transition-state theory on RPBE//r2SCAN+rVV10 gives the reaction H2S(g) → SH* + H* (dissociative adsorption) at the two atoms of one dimer (bare Si and bare Si) on Si(001)-(2×1):H surface, apart from the reacting sites (surface supercell of 2.36 nm²) (remark: r2SCAN+rVV10 missed its lab check on barriers) a log10 of the rate of crossing the barrier in s⁻¹ (from the gas at 1 Torr, per free site, 600 °C) of 3.2, a log10 of the rate of crossing the barrier in s⁻¹ (from the gas at 1 Torr, per free site, 800 °C) of 3.0 and a log10 of the rate of crossing the barrier in s⁻¹ (from the gas at 1 Torr, per free site, 1000 °C) of 3.0. transition-state theory on RPBE//r2SCAN+rVV10 predicts that the etch step (*O)3SiF + COF2(g) → (*O)2SiF2 + *OCOF (COF2 breaking the Si-O back bond) on α-cristobalite SiO2(101) surface with a coverage of 4.9 F/nm² (in-plane cell area of 1.63 nm²) (remark: r2SCAN+rVV10 missed its lab check on barriers) has a log10 of the rate of crossing the barrier in s⁻¹ (from the gas at 1 Torr, per free site, 25 °C) of -39.5, a log10 of the rate of crossing the barrier in s⁻¹ (from the gas at 1 Torr, per free site, 250 °C) of -22.2 and a log10 of the rate of crossing the barrier in s⁻¹ (from the gas at 1 Torr, per free site, 600 °C) of -12.8.